Compound & Symmetry & System & Functional & Remark & Result \\
\hline
G-phase Al16Co7Ti6 & - & Sc-for-Ti substitution, 1-in-6 replacement & r2SCAN & - & density of states within about 0.4 eV of the Fermi level 0.551 states/eV per atom; spin polarisation near the Fermi level -10.99 %; net spin moment of the cell 4.28 μB; largest spin moment on one atom 0.459 μB \\
MoNTa & P4/nmm & Co-for-Mo substitution, 1-in-8 replacement & MS-PBEl & - & density of states within about 0.4 eV of the Fermi level 0.326 states/eV per atom; spin polarisation near the Fermi level 6.24 %; net spin moment of the cell 1.976 μB; largest spin moment on one atom 1.620 μB \\
Al3Cu2Ir & P4/mmm & neutral antisite Al on the Cu sublattice, supercell size: 24 atoms & BLYP & - & density of states within about 0.4 eV of the Fermi level 0.298 states/eV per atom \\
C3Ge8Si5 & Cm & - & HISS & - & density of states within about 0.4 eV of the Fermi level 0.034 states/eV per atom \\
Fe3Ni4Pt & I4/mmm & Co-for-Pt substitution, 1-in-4 replacement & r²SCAN-L & - & density of states within about 0.4 eV of the Fermi level 0.699 states/eV per atom; spin polarisation near the Fermi level -57.27 %; net spin moment of the cell 47.52 μB; largest spin moment on one atom 2.861 μB \\
Hf4CuP & P4/mcc & Pd substituting for Cu, 1 in 4 & LDA & - & density of states within about 0.4 eV of the Fermi level 0.813 states/eV per atom \\
AuCuSn3 & P-1 & - & HSE06 & - & density of states within about 0.4 eV of the Fermi level 0.370 states/eV per atom \\
C3Si2Ta & Cm & neutral Ta vacancy (site 1 of 2), supercell size: 36 atoms & r2SCAN & - & density of states within about 0.4 eV of the Fermi level 0.178 states/eV per atom \\
Ir3Pt3V2 & P-6m2 & - & PBEsol & - & density of states within about 0.4 eV of the Fermi level 0.851 states/eV per atom \\
ThCr2Si2-type GdIr2Si2 & - & As-for-Si substitution, 1-in-10 replacement & PBEsol & not the ground state & density of states within about 0.4 eV of the Fermi level 0.404 states/eV per atom; spin polarisation near the Fermi level -14.00 %; net spin moment of the cell 35.2 μB; largest spin moment on one atom 6.980 μB \\
CCr2 & R-3m & P-for-C substitution, dopant: P, 14.3% & HSE12s & - & density of states within about 0.4 eV of the Fermi level 0.495 states/eV per atom \\
MoS8Ta2W & P-6m2 & Nb-for-W substitution, 1-in-4 replacement & HSE06+D3(BJ) & - & density of states within about 0.4 eV of the Fermi level 0.301 states/eV per atom \\